{"formula": "BeSiP₂", "sg": "R3m, no. 160", "case": "(11-20) surface, film thickness 7.2 Å", "xc": "r²SCAN+D3(BJ)", "electron affinity [eV]": 5.01}
{"formula": "La2LuScO6", "sg": "Pm", "case": "neutral O vacancy (site 4 of 6), 30-atom cell, from the pure elements", "xc": "DFT (PBE)", "remark": "doubtful: it includes the strain energy of another functional's geometry", "E_f [eV]": 6.34}
{"formula": "ordered Sn₀.₂₅Si₀.₂₅Ge₀.₅", "sg": "R3m, no. 160", "case": "neutral Sn vacancy, 28 atoms per supercell", "xc": "LAK", "N(E) within ~0.4 eV of EF [states/eV per atom]": 0.220}
{"formula": "ordered Mg₀.₅Cd₀.₅S", "sg": "R3m, no. 160", "case": "Bi substitutional on S (next to 3 Cd and 1 Mg), 1/14 substitution", "xc": "DFT (r2SCAN)", "net μ_spin per cell [μB]": 1, "largest single-site spin moment (m_max) [μB]": 0.291}